Simulation summary

## TaSn$_3$S$_6$Se$_2$ (Pm, #6)
HISS results
calculated bandgap energy: 0.00 eV

## Fe$_8$Co$_2$Si (C2/m, #12)
DFT-r2SCAN results
net spin moment: 2.21 Bohr magnetons per atom

## Sc$_8$AsP$_3$Se$_4$ (R-3m, #166)
r2SCAN+D3(BJ) results
remark: doubtful: it includes the strain energy of another functional's geometry
energy relative to the composition-weighted average of Sc$_2$AsSe and Sc$_2$PSe in their R-3m forms: 1.668 meV/atom

## (1 0 0)-oriented Np$_2$Pt$_2$In surface (P4/mbm, #127), thickness t = 3.8 Å
DFT-PBEsol results
remark: not the ground state
specific surface energy: 1.57 J m-2

## Ta$_3$Pt (Pm-3n, #223)
DFT-PBEsol results
B$_0$: 244 GPa

## Cu$_2$CdSiS$_4$ (I-42m, #121), substitutional Bi impurity at the Cd site (Bi$_\text{Cd}$), sublattice concentration 1/5
DFT-HSE06 results
calculated largest E$_g$ near the Fermi energy: 1.163 eV
calculated energy gap between occupied and unoccupied states: 1.163 eV
total spin magnetic moment of the cell: 1 Bohr magnetons
maximum atom-resolved spin moment: 0.323 Bohr magnetons
experimental value: undoped Cu2CdSiS4 (wurtz-stannite, Pmn21): band gap = 2.45 eV (300 K, indirect)

## TiNiAl2 (P4/mmm), neutral Ti-on-Al antisite, 32-atom cell, from the pure elements
DFT-HSE06 results
remark: doubtful: it includes the strain energy of another functional's geometry
defect formation energy: 1.06 eV

## (1 0 0)-oriented LaCuAuGe$_2$ surface (I-4m2, #119), thickness t = 8.5 Å
DFT-PBEsol results
electronic density of states near the Fermi level (within about 0.2 eV): 0.445 states/eV per atom

## (1 1 0)-oriented CaZnAs surface (C2/m, #12), thickness t = 11.6 Å
r2SCAN+SOC results
remark: doubtful: it includes the strain energy of another functional's geometry
specific surface energy: 1.05 J m-2

## tetragonal BaPdGeSi2 (I4mm)
SG4 results
electronic density of states near the Fermi level (within about 0.4 eV): 0.338 states/eV per atom

## Ag$_5$Cu$_2$Al$_7$ (P-6m2, #187), substitutional Si impurity at the Al site (Si$_\text{Al}$) (site 1 of 4), Si doping level: 14.3%
DFT (LDA) results
remark: doubtful: the cells may differ in a second way, such as a distortion that only some of them made, so their differences needn't come from the stated change
electronic density of states near the Fermi level (within about 0.4 eV): 0.263 states/eV per atom

## Hf$_4$GaC$_2$Se (P-6m2, #187), neutral C monovacancy (V$_\text{C}$), 32-atom supercell, referenced to the pure elements
r2SCAN+D3(BJ)-ATM results
defect formation energy: 3.72 eV

## FeSb2 (Pnnm), (010) surface, 6.4 Å film
r2SCAN+rVV10 results
remark: doubtful
WF: 4.86 eV

## (10-10)-oriented hexagonal palladium monotelluride surface, thickness t = 10.8 Å
DFT-PBEsol results
electronic density of states near the Fermi level (within about 0.2 eV): 0.485 states/eV per atom

## Mg$_2$Rh$_6$C (Fm-3m, #225), substitutional Ge impurity at the C site (Ge$_\text{C}$), sublattice concentration 1/4
AM05 results
electronic density of states near the Fermi level (within about 0.4 eV): 0.880 states/eV per atom

## Ta$_4$WTe$_{10}$ (Cm, #8), substitutional Br impurity at the Te site (Br$_\text{Te}$) (site 5 of 10), sublattice concentration 1/30
optB88-vdW results
electronic density of states near the Fermi level (within about 0.4 eV): 0.593 states/eV per atom

## (10-10)-oriented PdPtSb$_2$ surface (P-3m1, #164), thickness t = 7.1 Å
DFT-r2SCAN results
WF: 4.72 eV

## (11-20)-oriented ordered In$_{0.25}$Al$_{0.75}$As surface (P3m1, #156), thickness t = 4.1 Å
DFT-PBEsol results
specific surface energy: 0.58 J m-2

## Cs2Na2SeTe (P4mm)
PET-OMat-S (machine-learned potential) results
c$_{44}$: 6.73 GPa
Poisson's ratio (Voigt–Reuss–Hill average): 0.267
v$_L$ (polycrystal): 2.643 km/s
transverse elastic wave velocity in the polycrystal: 1.490 km/s
Θ$_D$ (elastic): 146.6 K

## TlCuHfS$_3$ (Cmcm, #63)
DFT-r2SCAN results
atomic volume: 21.5 Å³/atom

## Hf3SnSSe7 (P3m1), neutral Se vacancy (site 5 of 7), 36-atom cell, from the pure elements
rVV10 results
remark: doubtful
defect formation energy: 3.44 eV

## TiRhSi, film, in (100) orientation,, thickness ≈ 12 Å
BEEF-vdW results
calculated bandgap energy: 0.00 eV

## Al2C (P-3m1), Cd substituting for Al, 1 in 18
r2SCAN+rVV10 results
substitution energy: 2.18 eV

## ordered NbS0.5Se0.5Te (P3m1), neutral Se vacancy defect (VSe), 24-atom cell
rev-vdW-DF2 results
remark: doubtful: the cells may differ in a second way, such as a distortion that only some of them made, so their differences needn't come from the stated change
electronic density of states near the Fermi level (within about 0.4 eV): 0.580 states/eV per atom

## Sr$_5$PbTe$_6$ (P-31m, #162)
DFT-r2SCAN results
formation energy: -1.72 eV per atom

## Sb$_5$Se$_8$ (F-43m, #216), substitutional S impurity at the Se site (S$_\text{Se}$) (3-fold site), sublattice concentration 1/32
BEEF-vdW results
remark: doubtful: the cells may differ in a second way, such as a distortion that only some of them made, so their differences needn't come from the stated change
electronic density of states near the Fermi level (within about 0.4 eV): 0.231 states/eV per atom

## (1 1 0)-oriented ScMnRh$_2$ surface (Fm-3m, #225), thickness t = 6.5 Å
DFT-r2SCAN results
WF: 4.28 eV

## CsVSSe2 (P-1), (010) surface, 19.7 Å film
r2SCAN+rVV10 results
remark: doubtful: it includes the strain energy of another functional's geometry
specific surface energy: 0.40 J m-2

## Ni$_2$CuSn (P4/mmm, #123), neutral Ni monovacancy (V$_\text{Ni}$), 32-atom supercell, referenced to the pure elements
DFT-HSE06 results
remark: doubtful: it includes the strain energy of another functional's geometry
defect formation energy: 0.93 eV

## HfTi$_2$VO$_8$ (Cm, #8)
r2SCANh results
calculated energy gap between occupied and unoccupied states: 1.981 eV
maximum atom-resolved spin moment: 0.816 Bohr magnetons

## neodymium ruthenium germanide (NdRu2Ge2) (I4/mmm, #139), (100)-oriented surface, 8.4 Å film
TASK results
WF: 3.83 eV

## gadolinium oxytelluride (Gd$_2$O$_2$Te) (I4/mmm, #139), (1 0 1) slab, thickness t = 11.2 Å
EV93 results
valence band maximum below the vacuum level: 2.31 eV